We ran r2SCAN+rVV10 on a free-standing (111) film of 6 cation layers cut from polar orthorhombic (Pca21) Hf0.5Zr0.5O2 (polar axis c, Hf and Zr in alternate planes, 1×2 cell, with 2 × (OH⁻ added on the positive face and H⁺ added on the negative face), doped with 2 Y for Hf and 1 O vacancy per 91 Å² cell, dopants in the middle layers) (remark: not checked against measurements) and found that its effective coordination number averaged over Y sites is 6.4, its average length of the bonds formed by yttrium is 2.274 Å, its average Bader charge on the yttrium atoms is 2.24 e, its Y–Y NN distance is 6.39 Å, its min. V_O–Y spacing is 2.10 Å and its average change in bond vectors far from the dopants is 0.02 Å.